r2SCAN + T-matrix and Boltzmann transport gives an As-on-N substitution (As_{N}) in AlN (defect charge +2, spin moment 2 μB, concentration 1·10²⁰ cm⁻³, neglecting scattering by free electrons and holes) (remark: this method missed its lab check on dopants that give free carriers; leaves out scattering by the defect's spin or reorientation; rough, as its electronic state depends on the k-points) a mode-averaged phonon scattering rate at 2 THz due solely to defect-induced mass disorder of 0.69 ns⁻¹, a mode-averaged phonon scattering rate at 3 THz due solely to defect-induced mass disorder of 4.6 ns⁻¹, a mode-averaged phonon scattering rate at 4 THz due solely to defect-induced mass disorder of 24 ns⁻¹, a mode-averaged phonon scattering rate at 6 THz due solely to defect-induced mass disorder of 190 ns⁻¹, a mode-averaged phonon scattering rate at 8 THz due solely to defect-induced mass disorder of 60 ns⁻¹ and a mode-averaged phonon scattering rate at 12 THz due solely to defect-induced mass disorder of 84 ns⁻¹.
PBEsol (partly with r2SCAN force constants) + T-matrix and Boltzmann transport predicts that a Cu-on-C substitution (Cu_{C}) in 3C-CSi (q = +3, Cu relaxed into a vacancy–Cu_i-like complex, phonon–electron scattering omitted, n_def = 1 × 10^20 cm^-3) (remark: the same calculation in r2SCAN missed its lab check on dopants that give free carriers; from a small supercell, whose images affect the defect strongly) has a mode-averaged phonon scattering rate at 2 THz due solely to defect-induced mass disorder of 0.29 ns⁻¹, a mode-averaged phonon scattering rate at 3 THz due solely to defect-induced mass disorder of 1.9 ns⁻¹, a mode-averaged phonon scattering rate at 4 THz due solely to defect-induced mass disorder of 9.0 ns⁻¹, a mode-averaged phonon scattering rate at 6 THz due solely to defect-induced mass disorder of 140 ns⁻¹, a mode-averaged phonon scattering rate at 8 THz due solely to defect-induced mass disorder of 95 ns⁻¹ and a mode-averaged phonon scattering rate at 12 THz due solely to defect-induced mass disorder of 57 ns⁻¹.
r2SCAN + T-matrix and Boltzmann transport gives a Ga-on-Zn substitution (Ga_{Zn}) in OZn (defects of charge +1 at 1 × 10²⁰ cm⁻³, no scattering by free electrons or holes) (remark: this method missed its lab check on dopants that give free carriers; the longest shear waves are probably too slow) a mode-averaged phonon scattering rate at 0.5 THz due solely to defect-induced mass disorder of 5.5e-05 ns⁻¹ and a mode-averaged phonon scattering rate at 1 THz due solely to defect-induced mass disorder of 0.00084 ns⁻¹.
HSE06 (partly with r2SCAN force constants) + T-matrix and Boltzmann transport gives substitutional Zn (Zn_{Ge}) in Ge (defects of charge -2 at 1 × 10²⁰ cm⁻³, no scattering by free electrons or holes) (remark: the same calculation in r2SCAN missed its lab check on dopants that give free carriers) a mode-averaged phonon scattering rate at 0.5 THz due solely to defect-induced mass disorder of 0.00010 ns⁻¹, a mode-averaged phonon scattering rate at 1 THz due solely to defect-induced mass disorder of 0.0019 ns⁻¹, a mode-averaged phonon scattering rate at 1.5 THz due solely to defect-induced mass disorder of 0.013 ns⁻¹, a mode-averaged phonon scattering rate at 2 THz due solely to defect-induced mass disorder of 0.099 ns⁻¹, a mode-averaged phonon scattering rate at 3 THz due solely to defect-induced mass disorder of 0.38 ns⁻¹ and a mode-averaged phonon scattering rate at 4 THz due solely to defect-induced mass disorder of 0.24 ns⁻¹.
HSE06 (partly with r2SCAN force constants) + T-matrix and Boltzmann transport predicts that Zr on Al's site in α-Al2O3 (space group R-3c) (charge +1, no free-carrier scattering, 1e20 defects/cm³) (remark: the same calculation in r2SCAN missed its lab check on dopants that give free carriers) has a mode-averaged phonon scattering rate at 2 THz due solely to defect-induced mass disorder of 0.52 ns⁻¹, a mode-averaged phonon scattering rate at 3 THz due solely to defect-induced mass disorder of 3.9 ns⁻¹, a mode-averaged phonon scattering rate at 4 THz due solely to defect-induced mass disorder of 25 ns⁻¹, a mode-averaged phonon scattering rate at 6 THz due solely to defect-induced mass disorder of 200 ns⁻¹, a mode-averaged phonon scattering rate at 8 THz due solely to defect-induced mass disorder of 81 ns⁻¹ and a mode-averaged phonon scattering rate at 12 THz due solely to defect-induced mass disorder of 40 ns⁻¹.
HSE06 (partly with r2SCAN force constants) + T-matrix and Boltzmann transport predicts that substitutional vanadium in diamond (C) (1E20 defects/cm3 of charge +1, V relaxes away from the ideal site, phonon scattering by carriers not included) (remark: the same calculation in r2SCAN missed its lab check on dopants that give free carriers; from a small supercell, whose images affect the defect strongly) has a mode-averaged phonon scattering rate at 4 THz due solely to defect-induced mass disorder of 0.51 ns⁻¹, a mode-averaged phonon scattering rate at 6 THz due solely to defect-induced mass disorder of 3.6 ns⁻¹, a mode-averaged phonon scattering rate at 8 THz due solely to defect-induced mass disorder of 20 ns⁻¹, a mode-averaged phonon scattering rate at 12 THz due solely to defect-induced mass disorder of 340 ns⁻¹, a mode-averaged phonon scattering rate at 16 THz due solely to defect-induced mass disorder of 100 ns⁻¹ and a mode-averaged phonon scattering rate at 24 THz due solely to defect-induced mass disorder of 73 ns⁻¹.
PBEsol (partly with r2SCAN force constants) + T-matrix and Boltzmann transport gives an Au-on-In substitution (Au_{In}) in rhombohedral GaInO4Zn (space group R3m) (ordered host, 1×10²⁰ defects per cm³ in charge state +2, excluding free-carrier scattering) (remark: the same calculation in r2SCAN missed its lab check on dopants that give free carriers; the change in the bonds probably reaches beyond the atoms calculated; the real, disordered material conducts heat much less well) a mode-averaged phonon scattering rate at 0.5 THz due solely to defect-induced mass disorder of 0.0088 ns⁻¹, a mode-averaged phonon scattering rate at 1 THz due solely to defect-induced mass disorder of 0.16 ns⁻¹, a mode-averaged phonon scattering rate at 1.5 THz due solely to defect-induced mass disorder of 1.2 ns⁻¹, a mode-averaged phonon scattering rate at 2 THz due solely to defect-induced mass disorder of 22 ns⁻¹, a mode-averaged phonon scattering rate at 3 THz due solely to defect-induced mass disorder of 21 ns⁻¹ and a mode-averaged phonon scattering rate at 4 THz due solely to defect-induced mass disorder of 24 ns⁻¹.
HSE06 (partly with r2SCAN force constants) + T-matrix and Boltzmann transport gives a Mg-on-Sn substitution (Mg_{Sn}) in rutile O2Sn (defects of charge -2 at 1 × 10²⁰ cm⁻³, no scattering by free electrons or holes) (remark: the same calculation in r2SCAN missed its lab check on dopants that give free carriers) a mode-averaged phonon scattering rate at 1.5 THz due solely to defect-induced mass disorder of 0.44 ns⁻¹, a mode-averaged phonon scattering rate at 2 THz due solely to defect-induced mass disorder of 1.4 ns⁻¹, a mode-averaged phonon scattering rate at 3 THz due solely to defect-induced mass disorder of 7.7 ns⁻¹, a mode-averaged phonon scattering rate at 4 THz due solely to defect-induced mass disorder of 27 ns⁻¹, a mode-averaged phonon scattering rate at 6 THz due solely to defect-induced mass disorder of 60 ns⁻¹ and a mode-averaged phonon scattering rate at 8 THz due solely to defect-induced mass disorder of 33 ns⁻¹.
HSE06 (partly with r2SCAN force constants) + T-matrix and Boltzmann transport predicts that As on Ga's site in beta-Ga2O3 (space group C2/m) (octahedral Ga site, charge +2, no free-carrier scattering, 1e20 defects/cm³) (remark: the same calculation in r2SCAN missed its lab check on dopants that give free carriers) has a mode-averaged phonon scattering rate at 1.5 THz due solely to defect-induced mass disorder of 0.0025 ns⁻¹, a mode-averaged phonon scattering rate at 2 THz due solely to defect-induced mass disorder of 0.0096 ns⁻¹, a mode-averaged phonon scattering rate at 3 THz due solely to defect-induced mass disorder of 0.059 ns⁻¹, a mode-averaged phonon scattering rate at 4 THz due solely to defect-induced mass disorder of 0.54 ns⁻¹ and a mode-averaged phonon scattering rate at 6 THz due solely to defect-induced mass disorder of 0.50 ns⁻¹.
PBEsol (partly with r2SCAN force constants) + T-matrix and Boltzmann transport predicts that Sc on Ga's site in zinc-blende GaAs (space group F-43m) (neutral, 1e20 defects/cm³) (remark: the same calculation in r2SCAN missed its lab check; from a small supercell, whose images affect the defect strongly) has a mode-averaged phonon scattering rate at 0.5 THz due solely to defect-induced mass disorder of 0.0017 ns⁻¹, a mode-averaged phonon scattering rate at 1 THz due solely to defect-induced mass disorder of 0.034 ns⁻¹, a mode-averaged phonon scattering rate at 1.5 THz due solely to defect-induced mass disorder of 0.29 ns⁻¹, a mode-averaged phonon scattering rate at 2 THz due solely to defect-induced mass disorder of 2.1 ns⁻¹, a mode-averaged phonon scattering rate at 3 THz due solely to defect-induced mass disorder of 8.5 ns⁻¹ and a mode-averaged phonon scattering rate at 4 THz due solely to defect-induced mass disorder of 1.2 ns⁻¹.
r2SCAN + T-matrix and Boltzmann transport predicts that N on O's site in wurtzite BeO (space group P63mc) (neutral, 1 unpaired electron, 1e20 defects/cm³) (remark: this method missed its lab check; leaves out scattering by the defect's spin or reorientation) has a mode-averaged phonon scattering rate at 3 THz due solely to defect-induced mass disorder of 0.0023 ns⁻¹, a mode-averaged phonon scattering rate at 4 THz due solely to defect-induced mass disorder of 0.0073 ns⁻¹, a mode-averaged phonon scattering rate at 6 THz due solely to defect-induced mass disorder of 0.039 ns⁻¹, a mode-averaged phonon scattering rate at 8 THz due solely to defect-induced mass disorder of 0.14 ns⁻¹, a mode-averaged phonon scattering rate at 12 THz due solely to defect-induced mass disorder of 1.2 ns⁻¹ and a mode-averaged phonon scattering rate at 16 THz due solely to defect-induced mass disorder of 1.8 ns⁻¹.
HSE06 (partly with r2SCAN force constants) + T-matrix and Boltzmann transport predicts that a C-on-Si substitution (C_{Si}) in β-N4Si3 (space group P63/m) (neutral defects at 1e20 cm⁻³) (remark: the same calculation in r2SCAN missed its lab check; this method makes the pure crystal's conductivity far too high) has a mode-averaged phonon scattering rate at 2 THz due solely to defect-induced mass disorder of 0.040 ns⁻¹, a mode-averaged phonon scattering rate at 3 THz due solely to defect-induced mass disorder of 0.26 ns⁻¹, a mode-averaged phonon scattering rate at 4 THz due solely to defect-induced mass disorder of 0.63 ns⁻¹, a mode-averaged phonon scattering rate at 6 THz due solely to defect-induced mass disorder of 3.4 ns⁻¹, a mode-averaged phonon scattering rate at 8 THz due solely to defect-induced mass disorder of 11 ns⁻¹ and a mode-averaged phonon scattering rate at 12 THz due solely to defect-induced mass disorder of 20 ns⁻¹.
r2SCAN + T-matrix and Boltzmann transport predicts that a Sn-on-In substitution (Sn_{In}) in InP (defects of charge +1 at 1 × 10²⁰ cm⁻³, no scattering by free electrons or holes) (remark: this method missed its lab check on dopants that give free carriers) has a mode-averaged phonon scattering rate at 0.5 THz due solely to defect-induced mass disorder of 6.1e-05 ns⁻¹, a mode-averaged phonon scattering rate at 1 THz due solely to defect-induced mass disorder of 0.0014 ns⁻¹, a mode-averaged phonon scattering rate at 1.5 THz due solely to defect-induced mass disorder of 0.018 ns⁻¹, a mode-averaged phonon scattering rate at 2 THz due solely to defect-induced mass disorder of 0.14 ns⁻¹ and a mode-averaged phonon scattering rate at 3 THz due solely to defect-induced mass disorder of 0.14 ns⁻¹.
HSE06 (partly with r2SCAN force constants) + T-matrix and Boltzmann transport gives a Hg-on-Ga substitution (Hg_{Ga}) in GaN (defects of charge -1 at 1 × 10²⁰ cm⁻³, no scattering by free electrons or holes) (remark: the same calculation in r2SCAN missed its lab check on dopants that give free carriers; from a small supercell, whose images affect the defect strongly) a mode-averaged phonon scattering rate at 1 THz due solely to defect-induced mass disorder of 0.18 ns⁻¹, a mode-averaged phonon scattering rate at 1.5 THz due solely to defect-induced mass disorder of 1.1 ns⁻¹, a mode-averaged phonon scattering rate at 2 THz due solely to defect-induced mass disorder of 5.2 ns⁻¹, a mode-averaged phonon scattering rate at 3 THz due solely to defect-induced mass disorder of 110 ns⁻¹, a mode-averaged phonon scattering rate at 4 THz due solely to defect-induced mass disorder of 81 ns⁻¹ and a mode-averaged phonon scattering rate at 6 THz due solely to defect-induced mass disorder of 35 ns⁻¹.
PBEsol (partly with r2SCAN force constants) + T-matrix and Boltzmann transport predicts that a N-on-As substitution (N_{As}) in zinc-blende AsB (neutral defects at 1e20 cm⁻³) (remark: the same calculation in r2SCAN missed its lab check) has a mode-averaged phonon scattering rate at 1.5 THz due solely to defect-induced mass disorder of 0.15 ns⁻¹, a mode-averaged phonon scattering rate at 2 THz due solely to defect-induced mass disorder of 0.47 ns⁻¹, a mode-averaged phonon scattering rate at 3 THz due solely to defect-induced mass disorder of 2.3 ns⁻¹, a mode-averaged phonon scattering rate at 4 THz due solely to defect-induced mass disorder of 8.6 ns⁻¹, a mode-averaged phonon scattering rate at 6 THz due solely to defect-induced mass disorder of 48 ns⁻¹ and a mode-averaged phonon scattering rate at 8 THz due solely to defect-induced mass disorder of 52 ns⁻¹.
PBEsol (partly with r2SCAN force constants) + T-matrix and Boltzmann transport predicts that a H-on-As substitution (H_{As}) in AlAs (1E20 defects/cm3 of charge +2, H relaxes away from the ideal site, phonon scattering by carriers not included) (remark: the same calculation in r2SCAN missed its lab check on dopants that give free carriers) has a mode-averaged phonon scattering rate at 0.5 THz due solely to defect-induced mass disorder of 0.018 ns⁻¹, a mode-averaged phonon scattering rate at 1 THz due solely to defect-induced mass disorder of 0.30 ns⁻¹, a mode-averaged phonon scattering rate at 1.5 THz due solely to defect-induced mass disorder of 1.5 ns⁻¹, a mode-averaged phonon scattering rate at 2 THz due solely to defect-induced mass disorder of 5.6 ns⁻¹, a mode-averaged phonon scattering rate at 3 THz due solely to defect-induced mass disorder of 41 ns⁻¹ and a mode-averaged phonon scattering rate at 4 THz due solely to defect-induced mass disorder of 88 ns⁻¹.
HSE06 (partly with r2SCAN force constants) + T-matrix and Boltzmann transport predicts that an In-on-Hf substitution (In_{Hf}) in monoclinic HfO2 (defects of charge -1 at 1 × 10²⁰ cm⁻³, no scattering by free electrons or holes) (remark: the same calculation in r2SCAN missed its lab check on dopants that give free carriers; the host's anharmonic force constants fit less well than usual) has a mode-averaged phonon scattering rate at 1.5 THz due solely to defect-induced mass disorder of 0.15 ns⁻¹, a mode-averaged phonon scattering rate at 2 THz due solely to defect-induced mass disorder of 0.51 ns⁻¹, a mode-averaged phonon scattering rate at 3 THz due solely to defect-induced mass disorder of 3.9 ns⁻¹, a mode-averaged phonon scattering rate at 4 THz due solely to defect-induced mass disorder of 16 ns⁻¹, a mode-averaged phonon scattering rate at 6 THz due solely to defect-induced mass disorder of 25 ns⁻¹ and a mode-averaged phonon scattering rate at 8 THz due solely to defect-induced mass disorder of 39 ns⁻¹.
r2SCAN + T-matrix and Boltzmann transport predicts that Cd on Mg's site in MgO (space group Fm-3m) (neutral, 1e20 defects/cm³) (remark: this method missed its lab check) has a mode-averaged phonon scattering rate at 2 THz due solely to defect-induced mass disorder of 1.8 ns⁻¹, a mode-averaged phonon scattering rate at 3 THz due solely to defect-induced mass disorder of 22 ns⁻¹, a mode-averaged phonon scattering rate at 4 THz due solely to defect-induced mass disorder of 300 ns⁻¹, a mode-averaged phonon scattering rate at 6 THz due solely to defect-induced mass disorder of 76 ns⁻¹, a mode-averaged phonon scattering rate at 8 THz due solely to defect-induced mass disorder of 30 ns⁻¹ and a mode-averaged phonon scattering rate at 12 THz due solely to defect-induced mass disorder of 21 ns⁻¹.
r2SCAN + T-matrix and Boltzmann transport predicts that substitutional Co (Co_{Si}) in Si (neutral charge state, 1 unpaired electron, defect concentration 1 × 10²⁰ cm⁻³) (remark: this method missed its lab check; leaves out scattering by the defect's spin or reorientation; rough, as its electronic state depends on the k-points) has a mode-averaged phonon scattering rate at 1 THz due solely to defect-induced mass disorder of 0.034 ns⁻¹, a mode-averaged phonon scattering rate at 1.5 THz due solely to defect-induced mass disorder of 0.20 ns⁻¹, a mode-averaged phonon scattering rate at 2 THz due solely to defect-induced mass disorder of 0.78 ns⁻¹, a mode-averaged phonon scattering rate at 3 THz due solely to defect-induced mass disorder of 11 ns⁻¹, a mode-averaged phonon scattering rate at 4 THz due solely to defect-induced mass disorder of 51 ns⁻¹ and a mode-averaged phonon scattering rate at 6 THz due solely to defect-induced mass disorder of 27 ns⁻¹.
PBEsol (partly with r2SCAN force constants) + T-matrix and Boltzmann transport predicts that a Ru-on-B substitution (Ru_{B}) in cubic BN (space group F-43m) (defects of charge +1 at 1 × 10²⁰ cm⁻³, no scattering by free electrons or holes) (remark: the same calculation in r2SCAN missed its lab check on dopants that give free carriers; from a small supercell, whose images affect the defect strongly) has a mode-averaged phonon scattering rate at 3 THz due solely to defect-induced mass disorder of 1.8 ns⁻¹, a mode-averaged phonon scattering rate at 4 THz due solely to defect-induced mass disorder of 8.3 ns⁻¹, a mode-averaged phonon scattering rate at 6 THz due solely to defect-induced mass disorder of 240 ns⁻¹, a mode-averaged phonon scattering rate at 8 THz due solely to defect-induced mass disorder of 400 ns⁻¹, a mode-averaged phonon scattering rate at 12 THz due solely to defect-induced mass disorder of 72 ns⁻¹ and a mode-averaged phonon scattering rate at 16 THz due solely to defect-induced mass disorder of 62 ns⁻¹.
PBEsol (partly with r2SCAN force constants) + T-matrix and Boltzmann transport predicts that a W-on-Si substitution (W_{Si}) in zinc-blende Ge0.5Si0.5 (space group F-43m) (chemically ordered model, uncharged defects at 1E20/cm³, 2 unpaired e⁻ per defect) (remark: the same calculation in r2SCAN missed its lab check; leaves out scattering by the defect's spin or reorientation; from a small supercell, whose images affect the defect strongly; the real, disordered material conducts heat much less well) has a mode-averaged phonon scattering rate at 0.5 THz due solely to defect-induced mass disorder of 0.060 ns⁻¹, a mode-averaged phonon scattering rate at 1 THz due solely to defect-induced mass disorder of 1.4 ns⁻¹, a mode-averaged phonon scattering rate at 1.5 THz due solely to defect-induced mass disorder of 20 ns⁻¹, a mode-averaged phonon scattering rate at 2 THz due solely to defect-induced mass disorder of 180 ns⁻¹, a mode-averaged phonon scattering rate at 3 THz due solely to defect-induced mass disorder of 32 ns⁻¹ and a mode-averaged phonon scattering rate at 4 THz due solely to defect-induced mass disorder of 33 ns⁻¹.